compound; space group; theory; remark; formation energy [eV per atom]; experimental value
TlPSSe2; Immm; PET-OMAD-S (machine-learned potential); -; -0.22; -
BaSrMgIn; F-43m; optB86b-vdW; doubtful: it includes the strain energy of another functional's geometry; -0.29; -
strontium metatantalate; Pbam; HSE06 hybrid DFT; -; -3.10; -
TaRuIrCo; Pmmm; LAK; -; -0.32; -
In3GaN4; Pm; r2SCAN meta-GGA; -; -0.20; -
CaLaS2; R-3m; PET-OMat-S (machine-learned potential); -; -2.11; -
Mn3B4; Immm; r2SCAN+rVV10; -; -0.44; formation enthalpy = -236.4 kJ/mol (orthorhombic, 298 K)
Ba2TiCuN; P4/mmm; HSE06 hybrid DFT; doubtful: it includes the strain energy of another functional's geometry; -0.27; -
Li2BaZrO4; I-42m; r2SCAN meta-GGA; -; -2.86; -
manganese gallium selenide; I-42m; PET-OMat-S (machine-learned potential); -; -0.56; -
TaPdGe; P-6m2; RPA@r2SCAN; -; -0.35; -
Sn2Ge9Si; P3m1; r2SCAN meta-GGA; -; 0.05; -
FrCsAt2; P4/mmm; DFT (PBEsol); -; -1.49; -
BaSc2S2Se2; Cccm; r2SCAN meta-GGA; -; -2.06; -
LaPdSi; P-6m2; PET-MAD-S 1.6 (machine-learned potential); -; -1.02; -
TaNbPd2; P4/mmm; rMS-RPBEl; -; -0.35; -
MgTaNi2; P4/mmm; TPSS; -; -0.16; -
In4AlN5; I-4m2; LAK; doubtful: it includes the strain energy of another functional's geometry; -0.40; -
YTa2Rh3; P4/mmm; r2SCAN+SOC; -; -0.54; -
RbKAu2SeS; Amm2; rev-vdW-DF2; doubtful: it includes the strain energy of another functional's geometry; -0.74; -
Ba4PoTe3; Pm-3m; DFT (PBEsol); -; -1.73; -
CdBi2Te2Se2; C2; r2SCAN meta-GGA; -; -0.28; -
Mg2LaCu2; I4/mmm; r2SCAN meta-GGA; -; -0.13; -
Sc2AgAl; P4/mmm; PET-OMat-S (machine-learned potential); -; -0.37; -
BaCaAg4Si4; Cmmm; MACE-MPA-0 (machine-learned potential); -; -0.27; -
Mg3SnSe4; Cmmm; DFT-LDA; doubtful: it includes the strain energy of another functional's geometry; -1.02; -
TaPt2SSe5; P3m1; DFT-LDA; doubtful: it includes the strain energy of another functional's geometry; -0.52; -
Ge3Si4; R-3m; PET-MAD-S 1.6 (machine-learned potential); -; 0.01; -
Pb5C2Ge2Sn; R3m; HSE06 hybrid DFT; -; 0.91; -
BaPtSnSi2; I4mm; SevenNet-0 (machine-learned potential); -; -0.61; -
In3Al5P6Sb2; R3m; r2SCAN meta-GGA; -; -0.43; -
CaYSbS; R3m; r2SCAN meta-GGA; -; -1.80; -